Simulation summary

Ta-W-Mo compound TaW3Mo2 (Amm2, No. 38), +4.5% shear strain between [100] and [001]
functional: AM05
mean density of states in a window of roughly ±0.2 eV centred on E_F: 0.440 states/eV per atom

Ti2TaNbO8 (Pm), +1.6% biaxial strain in the (100) plane
functional: PBEsol
total energy per atom referenced to zero strain: 4.215 meV/atom
mean in-plane normal stress in the tension-positive convention: 3.963 GPa